Calculated properties

DFT (r2SCAN) run on Al₂HgO₄ (Fd3̄m, cubic) finished: volume per atom = 10.8 Å³ per atom
DFT (r2SCAN) run on Mg2MoRe2O12 (Pbcn), no spin finished: crystal density = 4.07 g/cm³, cohesive energy per atom = 5.62 eV per atom
Boltzmann equation in r2SCAN+rVV10 run on AgCsSiTe₃ (P222₁, orthorhombic) finished: mean relative phonon linewidth at 300 K (dispersion-corrected r2SCAN) = 16.1 %
DFT (r2SCAN) run on SiC (P6₃, hexagonal) finished: crystal density = 3.11 g/cm³, formation energy with respect to competing phases = 87 meV per atom, cohesive energy per atom = 6.35 eV per atom [measured: SiC (4-layer polytype, P63mc): density 3.21 g/cm³ (ceramic, sintered, mixed 4H/6H, powder with 0.6 wt% O); SiC (zincblende, F-43m): cohesive energy 6.15 eV per atom]